Calculated properties

Crystal & Space group & System & Theory & Remark & Maximum site-projected spin moment [μB] \\
\hline
lithium ruthenium tin oxide (Li₂RuSnO₆) & #34 & (1 0 0)-oriented surface, 4.9 Å thick film & r²SCAN & - & 0.000 \\
ZrNbFeCo₃ intermetallic & #160 & - & r²SCAN & doubtful & 2.355 \\